CHGNet 0.3.0 (machine-learned potential) run on Ga3Al3Rh4Ir2 [#47], uniaxially strained by +2.4% along [100], zero transverse strain finished: E(ε) − E(0) = 4.861 meV per atom, uniaxial stress (+ tensile, − compressive) = 4.755 GPa
LDA+U run on RhTlCs2F6 [#225] finished: mean atomic volume = 18.0 Å3/atom
rev-vdW-DF2 run on Sn3ZrSe8 [#8], keeping the ZrSn3S8 lattice finished: electronic density of states near the Fermi level (within about 0.4 eV) = 0.269 states/eV per atom
r²SCAN run on BiPd6Ta [#123] finished: mean atomic volume = 16.3 Å3/atom